First-principles data

AgPt [P4/nmm, No. 129], on the lattice of RuPt by hybrid DFT (HSE06) → calculated bandgap 0.00 eV
MgAl [P4/mmm, No. 123] by BEEF-vdW → calculated bandgap 0.00 eV; vs measured: MgAl (phase not stated): band gap 0 eV (metallic, no gap)
ScAsS3Se [P1, No. 1] by DFT-PBEsol → calculated bandgap 0.78 eV
TiSnGe2O8 [Imm2, No. 44], on the lattice of HfSnGe2O8 by mBJ → calculated bandgap 2.95 eV
KLiCu2Br4 [I222, No. 23] by vdW-DF3-opt2 → calculated bandgap 1.80 eV
Bi2S3 [P21/m, No. 11] by DFT-PBEsol → calculated bandgap 1.10 eV; vs measured: Bi2S3 (Pnma): band gap 1.3 eV (298 K)
Cu4SnGeS6 [Cm, No. 8], +1% biaxial strain in the (100) plane by DFT (r2SCAN) → calculated bandgap 0.00 eV
Cs2ThBr5I [I4mm, No. 107], +1.6% uniaxial strain along [100], other dimensions held by hybrid DFT (HSE06) → calculated bandgap 4.87 eV